## substitutional Zr on Cu sites at the (101)[010] symmetric tilt grain boundary of θ-phase CuAl$_{2}$, Cu substitutional site, 0.2 Å off the boundary plane, 1 solute/0.92 nm²
DFT (r2SCAN) results
remark: not checked against measurements; a lower structure of the clean boundary exists; a lower, rearranged form isn't counted; may depend strongly on the coverage; the solute relaxes over 1 Å off that site
E$_{seg}$ vs. substitutional solute in bulk CuAl$_{2}$ (E$_{seg}$ < 0: segregation favored): -1.16 eV